Simulation summary

Crystal	Symmetry	Case	Theory	Remark	Result
amorphous Ga2O3	-	O atom (neighbours Ga at 1.84 Å (which has 5 O), Ga at 1.93 Å (5 O), Ga at 1.94 Å (5 O)), defect-free, quenched sample 5, 1 eV broadening, energy scale calibrated to ZnO's measured peak	r2SCAN with a full core hole	not checked against measurements; a learned potential made the glass	O K-edge absorption cross section at the 1st of 4 peaks 1.09 Mb; σ_abs at O K-edge peak 2 of 4 0.64 Mb; oxygen K-edge X-ray absorption cross section at peak 3 of 4 0.80 Mb; O K-edge XAS peak cross-section (peak 4 of 4) 0.63 Mb
unsupported (101) nanosheet comprising 8 cationic layers of orthorhombic Pca21-Hf₀.₅Zr₀.₅O₂	-	[001] polar axis, layer-by-layer Hf/Zr ordering, biaxial strain ε = -3%, adsorbate-free	LDA on r2SCAN+rVV10 geometries	not checked against measurements; it may have no barrier to the lower form; only metastable	vacuum level difference between the polar faces (positive minus negative) -2.28 eV
pseudomorphic Al0.25Ga0.75N on GaN(0001)	-	Ga atom (bonded to 3 N at 1.98 to 2.10 Å and 1 Ga at 2.67 Å; 1.8 Å from the defect's centre; 1.7 Å into the Al0.25Ga0.75N from the interface at the Ga face (0001) of GaN) at an N vacancy (charge -1; 1.0 Å into the Al0.25Ga0.75N from the interface at the Ga face (0001) of GaN) in a stack	HSE06	one small model of the interface; the alloy is an ordered stand-in	ground-state intrinsic atomic orbital charge q_IAO of Ga 0.54 e
the reaction hfac* → CF3CCHC(CF3)O* + O* on Al/Cu-terminated θ-CuAl2(101)	-	hfac: hexafluoroacetylacetonate	RPBE//rev-vdW-DF2	not checked against measurements; the surface itself rearranges	energy change of the surface reaction, each species adsorbed on its own -1.53 eV
amorphous gallium-zinc oxide (2:1 Ga:Zn)	-	Zn atom (bonded to 4 O; 3.93 Å from the defect) at an O vacancy (charge 0; the missing O was bonded to 2 Ga and 1 Zn; nearest metals Ga at 1.4 Å, Ga at 1.7 Å, Zn at 2.3 Å, Ga at 3.1 Å and Ga at 3.1 Å)	LAK on r2SCAN geometries	such values missed their lab check; a learned potential made the glass	⁶⁷Zn quadrupolar coupling constant C_Q 21.3 MHz
insertion W(CH₃)₆(g) + SiH₂(g) → W(SiH₂CH₃)(CH₃)₅(g)	-	-	ωB97X-D3(BJ)	-	Hirshfeld partial charge on W in the reaction product 0.52 e; Hirshfeld partial charge on Si in the reaction product 0.20 e
first transition state for Al–N bond cleavage in Al(NH₂)₂(NH₃)-NHAl(NH₂)₂(NH₃) (AlN cluster model) by HF in water	-	3 further explicit waters, etchant at 1 mol/L, a path on which the metal first binds the new group; at this point: Al-F forms	ωB97M-V/SMD//B3LYP-D4	-	Al(central)–N(leaving) Wiberg index 0.45; IAO-derived charge of the aluminum center 1.39 e; leaving-nitrogen IAO charge -1.00 e; Al-F Wiberg bond order (forming bond) 0.15
gaseous Fe(CO)4(PF3)	-	name: tetracarbonyl(trifluorophosphine)iron	r2SCAN-D4//ωB97X-D3(BJ)	not checked against measurements; the double hybrid and the other functionals disagree; the ion is at best metastable	adiabatic electron affinity E_ea 1.15 eV; anion VDE 2.45 eV
cyclo[CCCHCHCHCH] adsorbed on Si/Ti-terminated C54-TiSi2(131) (axes a < b < c)	-	-	RPBE//rev-vdW-DF2	the same calculation in rev-vdW-DF2 missed its lab check	formation energy w.r.t. CH₄(g) + H₂(g) 7.70 eV
AlN(101̄0) (bare)	-	band of the antisymmetric N-C stretch of CH3 bonded to N (mixed with the rock of CH3 bonded to N; the 2nd highest in wavenumber of 3 such; one mode per cell) at the reacting site after the step Hf(NMe2)4 → Hf(NMe2)3* + NMe2*, 0.9 nm² supercell	r2SCAN+rVV10	the product may have lower forms	ν̃_harm 1138 cm^-1
amorphous indium-zinc oxide (1:1 In:Zn)	-	O atom (bonded to 3 In; 3.71 Å from the defect) at interstitial H (charge -1; as a hydroxyl; nearest metals Zn at 2.6 Å, Zn at 2.6 Å, In at 2.7 Å, In at 2.7 Å and Zn at 3.0 Å)	r2SCAN	such values missed their lab check; a learned potential made the glass; it may ionize in a larger cell; metals trap two of the electrons, and in HSE06 such forms are almost never as stable as charge +1; includes a lasting rearrangement of the glass	¹⁷O quadrupolar coupling constant C_Q 4.70 MHz; electric field gradient asymmetry parameter 0.61
α-cristobalite SiO₂(101) with a single-silanol surface concentration of 4.9 × 10¹⁴ cm⁻²	-	reaction O-GaMe2* + Me2NNH2 → O-GaMe(NHNMe2)* + CH4 (co-reactant's ligand exchange; following O-H* + GaMe3 → O-GaMe2* + CH4; the grafted Ga is bonded to one O and one OH of the surface), 1.63 nm² surface cell	transition-state theory on HSE06-D3(BJ)//r2SCAN+rVV10	r2SCAN+rVV10 missed its lab check on barriers	common logarithm of the rate coefficient in s⁻¹ for reaction from the adsorbed state at T = 100 °C -4.0; common logarithm of the rate coefficient in s⁻¹ for reaction from the adsorbed state at T = 200 °C -0.7; common logarithm of the rate coefficient in s⁻¹ for reaction from the adsorbed state at T = 300 °C 1.5; common logarithm of the rate coefficient in s⁻¹ for reaction from the adsorbed state at T = 400 °C 3.0
yttrium aluminum nitride (YAl₃N₄)	Cm, #8	interstitial O (Oᵢ), alloy with ordered site occupancies	r2SCAN	the spin is unsure; a lower state may be missing	unpaired electron count at charge +2 2; unpaired electron count at charge 0 0.0; unpaired electron count at charge -2 0.0; local magnetic moment on the O atom in charge state +2, within its PAW sphere 0.01 Bohr magnetons
amorphous InGaZnO_x (In/Ga/Zn molar ratio 2/3/1)	-	Ga atom (bonded to 4 O at 1.84 to 1.91 Å), melt-quench model no. 7, without defects	r2SCAN with semicore states	such values missed their lab check; a learned potential made the glass; the sign means little, as η is near 1	⁷¹Ga quadrupolar coupling constant C_Q -20.1 MHz
W(NtBu)2(NMe2)2 adsorbed on chlorinated rutile TiO2(110), with 2.6 terminal Cl and 2.6 bridging Cl per nm²	-	intact molecule, surface coverage 0.44 nm^-2	r2SCAN+rVV10	the gap nearly closes, so it's sensitive to the cell and method	E_def,surf 0.10 eV; deformation energy of the adsorbate 0.04 eV; interaction energy of adsorbate and substrate frozen in their adsorbed geometries -1.42 eV; non-local van der Waals contribution to the adsorption energy -0.79 eV
wurtzite beryllium oxide	P6₃mc, #186	O vacancy (V_O), spin state with total moment 1 μB for defect charge -1 and 0 μB for defect charge -2	DD-r2SCAN	one charge is never the lowest (negative U); a lower electronic state was found; such values missed their lab check	reorganization energy in charge state -1, from the optimized geometry of charge state -2 1.97 eV; Huang–Rhys factor in charge state -1, starting from the geometry of charge state -2 31; effective phonon energy ħΩ in charge state -1, along the -1/-2 configuration coordinate 58 meV; reorganization energy in charge state -2, from the optimized geometry of charge state -1 2.24 eV; Huang–Rhys factor in charge state -2, starting from the geometry of charge state -1 35; effective phonon energy ħΩ in charge state -2, along the -1/-2 configuration coordinate 58 meV